CuAu-type In₀.₅Ga₀.₅P / GFN1-xTB (tight binding) / lowest optical phonon at the zone centre (negative if imaginary) 69.27 cm⁻¹
ordered BaHg₀.₅Cd₀.₅O₂ (P4/mmm) / PET-OMat-S (machine-learned potential) / lowest optical phonon at the zone centre (negative if imaginary) -63.42 cm⁻¹
hafnium silicate (I4₁md) / GGA-PBE / lowest optical phonon at the zone centre (negative if imaginary) -192.0 cm⁻¹ / mean electronic relative permittivity 4.321 / long-wavelength refractive index (mean over directions) 2.079 / birefringence (extraordinary less ordinary index) 0.074; vs expt.: HfSiO4 (phase not stated): electronic permittivity 3.8
B2 NiAl (Pm-3m), -1.5% biaxial strain in the (001) plane / MACE-MPA-0 (machine-learned potential) / lowest optical phonon at the zone centre (negative if imaginary) 278.1 cm⁻¹